Computed values

crystal  space group  system  observed  functional  remark  result
Sc solute atom at the [001] symmetric tilt Σ5 (210) grain boundary in face-centred cubic Rh  -  solute coverage of one atom per 0.81 nm²  -  r2SCAN meta-GGA  only its sign was checked against measurements; the host has moments that may be an artifact  Rice-Wang change in cleavage work per impurity atom (negative when embrittling), impurity at its minimum-energy site on either cleaved surface -0.31 eV; change in work of separation per unit area (solute at its most stable site on either fracture surface) -0.06 J m-2
amorphous InGaZnO₄ cooled from the melt at 270 K/ps  -  In atom (neighbours O at 2.10, 2.13, 2.14, 2.15 and 2.17 Å; nearest metal In at 3.19 Å), defect-free, melt-quenched sample 1  -  LAK ΔSCF on r²SCAN geometries  not checked against measurements; a learned potential made the glass  ΔBE(In 3d) relative to the In mean in the defect-free film -0.02 eV
gas-phase dissociation HfCl(NMe2)3⁺ → Hf(NMe2)3 + Cl⁺  -  -  -  ωB97M-V//ωB97X-D3(BJ)  not checked against measurements  dissociation energy at 0 K 11.25 eV
monoclinic (P21/c) ZrO2 with Y on 6.25% of the cation sites and Nb on 6.25% of the cation sites  -  clamped to the polar phase's (001) plane at -2% biaxial strain, in its own lowest orientation, one quasi-random Zr28Y2Nb2O64 cell  -  r2SCAN meta-GGA  not checked against measurements  energy above the polar Pca2_1 film -34.8 meV per formula unit
ScRu₃C  Pm3̄m, #221  -  a = 4.031 Å (filled Cu3Au type, slightly carbon-deficient ScRu3C1-x, in equilibrium with Ru and C)  DFT (PBEsol)  -  unit-cell edge length a 4.0324 angstrom
reaction Al(N(CH3)2)3* + Ti(N(CH3)2)2Cl2* → Al(N(CH3)2)3Cl* + Ti(N(CH3)2)2Cl* on Al-terminated Al3Ti(110)  -  -  -  rev-vdW-DF2  this method missed its lab check; close to its periodic image, so may depend on the cell's size; a much lower path may exist  activation energy relative to the separately adsorbed reactants 1.46 eV
amorphous 1:1:4 indium-gallium-zinc oxide  -  O atom (bonded to 1 In, 1 Ga and 2 Zn at 1.84 to 2.35 Å), defect-free, melt-quenched sample 4  -  LAK on r²SCAN geometries  such values missed their lab check; a learned potential made the glass; the sign means little, as η is near 1  ¹⁷O NMR quadrupolar coupling parameter C_Q -2.09 MHz
(110) facet of CoSi₂, Co/Si-terminated, with adsorbed SiCl  -  slab cell with a surface area of 1.21 nm²  -  rev-vdW-DF2  -  φ (coverage 9.9 nm⁻²) 5.28 eV; average Bader charge per adsorbate at a coverage of 9.9 nm⁻² 0.14 e
bare Ru(0001) surface  -  N atom (in C6H18N3Ti; bonded to 2 C and Ti) of the adsorbed product of the step Ti(NMe2)4 → Ti(NMe2)3* + NMe2*, adsorbate coverage of 0.99 per nm²  -  PBEsol ΔSCF on r²SCAN+rVV10 geometries  its lab check passed, but had no case like this; the product may have lower forms; the hole is probably overscreened in this small cell  N 1s XPS peak position on a Fermi-referenced binding-energy scale calibrated with one measured line 397.93 eV
peroxo species hosting self-trapped holes (charge state +2) in amorphous In-Ga-Zn-O (cation composition 5:1:6)  -  on atoms within a few Å of an O site at the top of the valence band, originally bonded to Zn at 1.96 Å, Zn at 1.98 Å, Zn at 2.00 Å, In at 2.15 Å, Fermi level at the conduction band minimum, against the perfect film  -  HSE06 (relaxed in HSE06)  a learned potential made the glass; not checked against measurements, and a related check on crystals missed; one site in one model  E_form, charge state +2 2.88 eV
loss of one H atom from adsorbed CH₂CC to the surface, forming CHCC* and H*, on Al-terminated CuAl₂(001) (θ phase)  -  -  -  harmonic transition-state theory on RPBE//rev-vdW-DF2  the surface itself rearranges  log10 of the forward rate constant in s⁻¹ at 200 °C -0.7; log10 of the forward rate constant in s⁻¹ at 300 °C 1.8; log10 of the forward rate constant in s⁻¹ at 400 °C 3.6; log10(k_rev/s⁻¹) at 300 °C, per site at unit coverages 5.3
2H-WS₂  -  Ru dopant on a W site, μi = μi(pure element) for every species  -  HSE06 hybrid DFT  a hybrid suits this metal reservoir poorly; not checked against measurements  defect formation energy at mid-gap 2.73 eV; ground-state defect charge for EF − EV = Eg/2 0.00 e; E_f(q = +1, EF = E_VBM) 2.42 eV; E_f(q = 0, EF = E_VBM) 2.73 eV
amorphous In-Ga oxide (In:Ga = 1:5)  -  In atom (neighbours O at 2.08, 2.10, 2.15, 2.23 and 2.25 Å; nearest metal Ga at 3.08 Å; 3.14 Å from the defect) at interstitial H (charge 0; as H on metal; nearest metals Ga at 2.2 Å, Ga at 2.9 Å, In at 3.1 Å, Ga at 3.3 Å and Ga at 3.3 Å)  -  HSE06 on r²SCAN geometries  a learned potential made the glass; the structure isn't a minimum in HSE06; this method's Ga and In couplings were 30 to 70% too small in two measured radicals; the isotropic part lacks core polarization; this form is never the stable one in HSE06  ¹¹⁵In Fermi contact hyperfine coupling -19.0 MHz; ¹¹⁵In HFCC (smallest-magnitude principal component) -18.5 MHz; principal hyperfine parameter Aii of ¹¹⁵In (second largest in magnitude) -18.8 MHz; strongest principal hyperfine coupling to the indium-115 nucleus -19.6 MHz
Al- and F-doped o-HfO₂ (Pca2₁), Al on 3.12% of cation sites and F on 1.56% of anion sites  -  0 GPa, Hf₃₁AlO₆₃F quasirandom supercell, single configuration  -  DFT (PBEsol)  -  tr(ε^S)/3 (static, relative) 22.2; long-axis (a) static dielectric constant, strain-clamped 19.5; strain-clamped static dielectric constant εbb 24.4; clamped static relative permittivity along the polar axis c 22.6
tetragonal (P42/nmc) HfO2 with Ge on 18.8% of the cation sites  -  stress-free, one quasi-random Hf26Ge6O64 cell  -  r2SCAN meta-GGA  not checked against measurements; the tetragonal cell is distorted, and is tetragonal only on average  mean high-frequency relative permittivity 4.57
an O vacancy near the interface of HfO2/SiO2 on Si(001)  -  2.6 Å into the amorphous SiO2 from interface 3, the second interface of SiO2 with HfO2, at a site bonded to 1 Hf + 1 Si  -  HSE06 hybrid DFT  one site in one model; this method missed its lab check; includes rebonding  1D configuration coordinate offset ΔQ, charge states +2/0 22.3 amu^½ Å
amorphous Si3N4 with 4.3 NH2 and 4.3 NH per nm²  -  reaction [C5H7O2]* + Hf(MeCp)2Me2 → Me* + [C5H7O2]Hf(MeCp)2Me (Hf(MeCp)2Me2 = dimethylbis(methylcyclopentadienyl)hafnium) at a full inhibitor layer of acetylacetone (enol) (bound by Hacac + NH2* → C5H7O2* + NH3; 3.4 per nm²), less one molecule per cell,, 1.16 nm² cell, gas at 10 Pa  -  transition-state theory on HSE06-D3(BJ)//r²SCAN+rVV10  not checked against measurements; from a constrained structure, not a true saddle; its edge-sharing tetrahedra may be unusually reactive; one patch of a glass that a learned potential made; the final products' energy is unknown; the slab has a lower form; with estimated vibrations  log10(r_net / s⁻¹) per site at 150 °C, competing reactions neglected -45.0; log10(r_net / s⁻¹) per site at 250 °C, competing reactions neglected -37.1; log10(r_net / s⁻¹) per site at 350 °C, competing reactions neglected -31.6
O adatom on Ir(111) precovered with 3.9 CH per nm²  -  slab cell with a surface area of 1.03 nm²  -  optB88-vdW//rev-vdW-DF2  the same calculation in rev-vdW-DF2 missed its lab check on clean surfaces  formation energy relative to H₂O(g) and H₂(g) 0.65 eV; E_ads − E_ads(clean surface), positive if weaker 0.25 eV
single Ni atom on free-standing monolayer 1H-MoSe₂ with a V_MoSe6 vacancy complex (one Mo and its six Se neighbours missing)  -  -  -  HSE06+rVV10 on r²SCAN+rVV10 geometries  the same calculation in r2SCAN+rVV10 missed its lab check; includes a lasting relaxation of the sheet; the empty opening is metastable  adsorption energy at the most stable site, relative to the isolated atom (positive = bound) 4.57 eV; energy at the most stable site relative to an adatom on the pristine sheet -2.59 eV
gaseous InMe2(NMe3)  -  name: dimethyl(trimethylamine)indium  -  PBE0-D3(BJ)//ωB97X-D3(BJ)  not checked against measurements  VIE 5.86 eV; adiabatic ionisation energy 4.90 eV; vertical electron affinity (VEA) 0.22 eV; adiabatic electron affinity 0.77 eV; vertical detachment energy of the anion 1.12 eV
LaRhSi₃  I4mm, #107  relaxed using the r2SCAN functional  -  LAK + Boltzmann transport with a constant mean free path  the same calculation in r2SCAN missed its lab check  apparent carrier concentration from the magnitude of the mean Hall coefficient at 295 K 6.10 ×10²² cm⁻³; Hall mobility at 295 K normalized to a 1 nm mean free path 0.597 cm² V⁻¹ s⁻¹
Al(N(CH₃)₂)F₂ on the Al-terminated RuAl(100) surface  -  -  -  detailed balance with unit sticking on optB88-vdW//rev-vdW-DF2  the same calculation in rev-vdW-DF2 missed its lab check on binding energies  log10(kd/s⁻¹) for desorption at 200 °C -12.9; log10(kd/s⁻¹) for desorption at 300 °C -7.5; log10(kd/s⁻¹) for desorption at 400 °C -3.6
the gas-phase reaction Ti(CH2tBu)Cl3 → TiCl3 + CH2tBu  -  -  -  PBE0-D3(BJ)  -  initial-state Ti-C bond length for the ligand that is lost 2.022 angstrom; total Wiberg-Mayer bond order to the leaving ligand 0.94; compliance-based force constant of the bond that breaks 194 N/m; atoms-in-molecules (AIM) charge on the leaving ligand in the reactant -0.30 e; De (frozen fragment geometries) 259 kJ mol⁻¹
the gas-phase reaction SbCl3(NCMe) → SbCl3 + MeCN  -  NCMe: acetonitrile  -  ωB97M-V//PBE0-D3(BJ)  not checked against measurements; a ligand is only loosely held  ΔH_diss(298 K) of the bond 30.0 kJ mol⁻¹; G(products) − G(reactants) at 298 K and 1 bar -5 kJ mol⁻¹; G(products) − G(reactants) at 500 K and 1 bar -33 kJ mol⁻¹; G(products) − G(reactants) at 700 K and 1 bar -61 kJ mol⁻¹
O vacancy near the Al₂O₃/4H-SiC(0001) interface  -  4.3 Å into amorphous Al₂O₃ from interface 2 (C face, (0001̄), of 4H-SiC), site bonded to 3 Al  -  HSE06 hybrid DFT  one site in one model; a metastable level; not converged with the cell's size; a lower structure may be missing; this method missed its lab check; includes rebonding  1D configuration coordinate offset ΔQ, charge states +2/+1 8.4 amu^½ Å
bcc W(110) / 1 atomic plane of rock-salt TiN(001) / bcc W(110) junction  -  bottom layer first, near-coincidence cell with 15, 12 and 15 surface unit cells, strain no more than 2.2%, twist angles between neighbouring crystals' close-packed directions θ1 = 8°, θ2 = 8°  -  r2SCAN meta-GGA  this method missed its lab check; an idealized interface; a layer is distorted or partly rebuilt; it has moments that may be an artifact; a lower structure may exist  adhesion energy between the TiN and the upper W 4.21 J m-2
aqueous oxidation of the Si-H bond of Si(OSiH3)3-H (a cluster model of silicon's native oxide) by ClO⁻  -  with 3 extra water molecules treated explicitly, 1 mol L⁻¹ etchant, oxidation via a multistep mechanism  -  ωB97M-V/SMD//B3LYP-D4  this method missed its lab check  Eel(reactant complex) − Eel(separated reactants) -29.1 kJ mol⁻¹; Eel(TS1, Si-O formation) − Eel(separated reactants) -35.5 kJ mol⁻¹; electronic energy ΔE of the addition intermediate referenced to the free reactants -51.4 kJ mol⁻¹; electronic energy of the second transition state relative to the separated reactants (H-O forms, Si-H breaks and O-Cl breaks) -4.4 kJ/mol; ΔE_elec of the product complex vs. separated reactants -489.7 kJ mol⁻¹
LaIr₄B₄  P4₂/n, #86  relaxed using the r2SCAN functional  -  HSE06 hybrid DFT  -  ρ₀λ product along a (constant mean free path approximation) 73.3 ×10⁻¹⁶ Ω m²; resistivity–mean free path product for transport along c, constant-λ approximation 15.3 ×10⁻¹⁶ Ω m²; ρλ product (constant mean free path, from the direction-averaged conductivity) 32.4 ×10⁻¹⁶ Ω m²
bare TiN(100)  -  Cl atom (bonded to Mo) of intact adsorbed MoCl5, coverage 0.86 per nm²  -  r²SCAN ΔSCF on r²SCAN+rVV10 geometries  not checked against measurements; may be in another magnetic state  initial-state contribution to the Cl 2p3/2 core-level shift relative to Cl bonded to H in gas-phase HCl, with the work function of the adsorbate-free surface added -3.41 eV
Cu(111)/Si-terminated 3C-SiC(111) coincidence interface containing P  -  area per solute 0.72 nm², supercell with 13:9 surface cells, rotation angle 13.9°, in-plane strains in SiC of -1.4% and -1.4%  -  r2SCAN meta-GGA  not checked against measurements; an idealized interface, with no sites tried inside the SiC; the conductor would break within itself first  free-surface segregation energy of a solute from a substitutional site in bulk Cu to the Cu fracture surface (negative if bound) -1.00 eV
dissociative electron ionisation of an isolated HCOOH molecule into HCO⁺, neutral OH and 2 outgoing electrons  -  parent molecule: formic acid  -  ωB97M-V//ωB97X-D3(BJ)  -  thermochemical onset at 0 K 12.84 eV
anatase TiO₂ supercell of 8 formula units with 1 Y substituting for Ti and 1 Cl for O  -  lowest-energy configuration found, relaxed to zero stress, space group P1, parent anatase axes with a ≤ b, single domain at 0 K and constant strain  -  DFT (PBEsol)  the same calculation in r2SCAN+rVV10 missed its lab check; a very soft mode makes the permittivity uncertain along one axis; functionals disagree over twofold along one direction; functionals give different space groups; the cell is polar, so this may be a frozen ferroelectric's response  mean static relative permittivity 61.2; static relative permittivity along the a axis 42.8; static relative permittivity along the b axis 111; εc(0) 30.0